At the r2SCAN's bands with HSE06's correction to the gap (without spin-orbit coupling) level, RbInO2 [R-3m] (temperature: 300, carriers: electrons, doping: 19) shows a calculated Eg of the input bands of 3.61 eV.